pristine CoSi2(111) terminated by a complete Si–Co–Si triple layer, O atom (bonded to C; one of 5 alike) of intact adsorbed Mo(CO)6, adsorbed at a surface density of 0.91 × 10¹⁴ per cm² by r²SCAN on r²SCAN+rVV10 geometries (remark: at best metastable, as a reacted form is lower) → ground-state Bader charge of O -1.13 e, Bader charge of O with the core hole (hole charge included) -0.71 e, number of electrons gained by the adsorbate on core-hole formation from Bader analysis, which overestimates the charge transfer 0.79, spread of initial-state O 1s binding-energy shifts over like sites (maximum minus minimum) 0.35 eV
α-cristobalite SiO2(101) surface with a single-silanol density of 4.9 nm⁻², reaction O-Hf(C5H5)(NMe2)(OH)* + H2O → O-Hf(C5H5)(OH)2* + HNMe2 (co-reactant's ligand exchange; following O-H* + HfCp(NMe2)3 → O-Hf(C5H5)(NMe2)2* + HNMe2 and then O-Hf(C5H5)(NMe2)2* + H2O → O-Hf(C5H5)(NMe2)(OH)* + HNMe2; the grafted Hf is bonded to one O of the surface), 1.63 nm² supercell by HSE06-D3(BJ)//r²SCAN+rVV10 (remark: r2SCAN+rVV10 missed its lab check on barriers) → activation barrier from the adsorbed state 0.35 eV, ETS relative to separated reactants -0.36 eV, energy barrier of the reverse surface reaction, from adsorbed products 0.92 eV, overall energy barrier including desorption (largest rise from any state to a later one) 0.74 eV
the gas-phase oxygen transfer Pt(CH3)2 + N2O → PtO(CH3)2 + N2 by PW6B95-D3(BJ)//ωB97X-D3(BJ) (remark: the same calculation in ωB97M-V missed its lab check on transition metals' reaction enthalpies) → ΔHr(T = 298 K) -66.0 kJ/mol
amorphous Ta2O5 with 4.7 OH/nm², reaction O-H* + MoO2Cl2 → O-MoO2Cl* + HCl at a full inhibitor layer of butanethiol (bound by BuSH + OH* → C4H9S* + H2O; 3.1 per nm²), less one molecule per cell,, surface cell area 1.27 nm² by rev-vdW-DF2//r²SCAN+rVV10 (remark: not checked against measurements; an unconfirmed saddle; one patch of a glass that a learned potential made; the slab has a lower form) → ETS relative to the separated reactants -0.21 eV, Ea from the adsorbed state 0.52 eV, inhibitor-induced shift in transition-state energy (inhibited minus uninhibited surface, each at its best site) 0.93 eV
formation of neutral [Cu(NH3)(OH)] plus H2O and H⁺ from the [Cu(NH3)(H2O)2]⁺ cation in water by PBE0-D3(BJ)/SMD//B3LYP-D4 with no outer waters and a literature proton hydration energy (remark: the same calculation in ωB97M-V/SMD missed its lab check; the method's mean absolute error on like measurements is 4.1 log units) → negative base-10 logarithm of the acid dissociation constant at 25 °C 8.1
vacuum-separated ZrO2 (101) slab containing 5 cation planes and constructed from the tetragonal structure (space group P42/nmc), indexing cell 3.6 Å × 3.6 Å × 5.2 Å, HCl uptake of 3 per 45 Å² per side by r²SCAN+rVV10 (remark: not checked against measurements) → average cation–Cl bond length for surface Cl coordinated to 1 cation 2.50 Å, Bader charge averaged over surface Cl atoms with 1 cation–Cl bond -0.66 e, mean d(M–Cl_2c) at the surface 2.67 Å, mean net Bader charge of surface Cl coordinated to 2 metal atoms -0.69 e, mean d(M–O_3c) at the surface 2.11 Å, mean net Bader charge of surface O coordinated to 3 metal atoms -1.30 e
4H-CSi, Y_C defect, 2a site, CN = 4 (Si), d_avg = 1.89 Å by r2SCAN meta-GGA → closest yttrium–silicon distance, charge state +2 2.34 Å, off-center distance of the Y dopant, charge state +2 0.97 Å, closest yttrium–silicon distance, charge state +1 2.36 Å, off-center distance of the Y dopant, charge state +1 0.95 Å, closest yttrium–carbon distance, charge state -1 2.42 Å, off-center distance of the Y dopant, charge state -1 0.94 Å
tetragonal (P42/nmc) Hf0.5Zr0.5O2 with La on 6.25% of the cation sites and compensating vacancies on 1.56% of the O sites, clamped to the polar phase's (111) plane at +1% biaxial strain, in its own lowest orientation, one quasi-random Hf15Zr15La2O63 cell by DFT-LDA (remark: not checked against measurements; the tetragonal cell is distorted, and is tetragonal only on average) → one third of the trace of the optical dielectric tensor 5.29
amorphous InGaZnO4 of low density (5.24 g/cm³), O atom (bonded to 1 In, 1 Ga and 1 Zn at 1.83 to 2.04 Å), defect-free, quenched sample 8 by LAK on r²SCAN geometries (remark: such values missed their lab check; a learned potential made the glass) → oxygen-17 quadrupolar coupling C_Q 5.53 MHz
zero-bias MIM junction of FE Hf0.5Zr0.5O2(001) (Pca2_1) with W(110) on both sides, 8 cation planes thick, ordered alloy, bcc W strained to fit the film, abrupt single-domain model, polarization counted from cubic fluorite, with Y in place of all the outermost cations and 1/2 O removed for each outermost cation at its top interface, polarized toward the top interface, planes counted from the interface that the polarization points away from by r²SCAN+rVV10 (remark: not checked against measurements) → layer-projected DOS at the Fermi energy, cation layer 7 0.012 per eV per cation, layer-projected DOS at the Fermi energy, cation layer 8 0.22 per eV per cation
bare GaAs(110) surface, reaction SiH4(g) → SiH3* + H* (dissociative adsorption; SiH3 goes to the As atom and H to the Ga atom) at two top atoms that surface each other across a trough (bare Ga and bare As), 1.35 nm² supercell by r²SCAN+rVV10 (remark: this method missed its lab check on barriers) → activation barrier from the adsorbed state 0.55 eV, ETS relative to separated reactants 0.20 eV, reverse activation energy 0.48 eV, effective energy barrier (largest climb from any state to any later state on the path) 0.55 eV
LiNi2Si [Fm-3m], r2SCAN structure by LAK + Boltzmann transport with a constant mean free path (remark: not checked against measurements) → transverse ordinary magnetoresistance Δρ/ρ0 (three-axis mean, B × mean free path = 100 T·nm) 0.74 %, transverse ordinary magnetoresistance Δρ/ρ0 (three-axis mean, B × mean free path = 1000 T·nm) 19 %, longitudinal orbital MR ratio [ρ(B) − ρ(0)]/ρ(0) at Bℓ = 100 T nm, three-axis mean 0.13 %, longitudinal orbital MR ratio [ρ(B) − ρ(0)]/ρ(0) at Bℓ = 1000 T nm, three-axis mean 3.6 %